Crystal & System & Method & Remark & Result \\
\hline
organosilicate glass (SiCOH) with 25% of its bridges as Si-CH$_2$-Si (Si$_{32}$C$_{16}$O$_{48}$H$_{32}$ model) & one NH3 molecule & rev-vdW-DF2 on r2SCAN+rVV10 geometries & not checked against measurements; the glass is a bond-switching model & solution energy at the lowest site (from the free gas, negative if bound, median over 5 cells) -0.46 eV \\
SiOCN (amorphous, 11 at% H, model formula Si$_{40}$O$_{40}$N$_{18}$C$_{10}$H$_{14}$) & one H2O molecule & rev-vdW-DF2 on r2SCAN+rVV10 geometries & not checked against measurements; the glass is a bond-switching model; for the intact gas, which may also react with the glass & solution energy at the lowest site (from the free gas, negative if bound, median over 5 cells) -0.70 eV \\
SiO$_2$ glass & one Xe atom & rev-vdW-DF2 on r2SCAN+rVV10 geometries & not checked against measurements; a learned potential made the glass & solution energy at the lowest site (from the free gas, negative if bound, median over 5 cells) -0.22 eV \\
amorphous AlN & one H2O molecule & r2SCAN on r2SCAN+rVV10 geometries & not checked against measurements; a learned potential made the glass; for the intact gas, which may also react with the glass & solution energy at the lowest site (from the free gas, negative if bound, median over 5 cells) 0.94 eV \\
fluorosilicate glass (SiOF) with 7 atomic percent fluorine (model composition Si$_{36}$F$_8$O$_{68}$) & one N2 molecule & r2SCAN on r2SCAN+rVV10 geometries & not checked against measurements; the glass is a bond-switching model & solution energy at the lowest site (from the free gas, negative if bound, median over 5 cells) -0.08 eV \\
a-SiCN:H with 21 at.% H (modeled as Si$_{46}$N$_{32}$C$_{26}$H$_{28}$) & one HF molecule & rev-vdW-DF2 on r2SCAN+rVV10 geometries & not checked against measurements; the glass is a bond-switching model; for the intact gas, which may also react with the glass & solution energy at the lowest site (from the free gas, negative if bound, median over 5 cells) -0.72 eV \\
organosilicate glass (SiCOH) with CH3/Si = 2/3 (Si$_{27}$C$_{18}$O$_{45}$H$_{54}$ model) & one He atom & r2SCAN on r2SCAN+rVV10 geometries & not checked against measurements; the glass is a bond-switching model & solution energy at the lowest site (from the free gas, negative if bound, median over 5 cells) 0.00 eV \\
amorphous silicon oxycarbide with 9% C and no H (modelled as Si42C10O64) & one He atom & r2SCAN+rVV10 & not checked against measurements; the glass is a bond-switching model & solution energy at the lowest site (from the free gas, negative if bound, median over 5 cells) -0.04 eV; solution energy at the lowest site with zero-point energy (from the free gas, negative if bound, median over 5 cells) -0.02 eV \\
methyl-terminated OSG (SiCOH) with Me/Si = 1.0 (Si$_{22}$C$_{22}$O$_{33}$H$_{66}$ cell) & one Xe atom & PBE0-D3(BJ) on r2SCAN+rVV10 geometries & not checked against measurements; the glass is a bond-switching model & solution energy at the lowest site (from the free gas, negative if bound, median over 5 cells) -0.19 eV \\
SiBCN (amorphous, 8 at% H, model formula Si$_{28}$B$_{24}$N$_{54}$C$_8$H$_{10}$) & one N2 molecule & r2SCAN+rVV10 & not checked against measurements; the glass is a bond-switching model; for the intact gas, which may also react with the glass; in some cells counted from a lower form of the glass & solution energy at the lowest site (from the free gas, negative if bound, median over 5 cells) -0.34 eV; solution energy at the lowest site with zero-point energy (from the free gas, negative if bound, median over 5 cells) -0.31 eV \\
amorphous HfSiO4 & one He atom & r2SCAN on r2SCAN+rVV10 geometries & not checked against measurements; a learned potential made the glass & solution energy at the lowest site (from the free gas, negative if bound, median over 5 cells) -0.01 eV \\
phosphosilicate glass with one P to eight Si (modelled as Si32P4O74) & one Ne atom & rev-vdW-DF2 on r2SCAN+rVV10 geometries & not checked against measurements; the glass is a bond-switching model & solution energy at the lowest site (from the free gas, negative if bound, median over 5 cells) -0.10 eV \\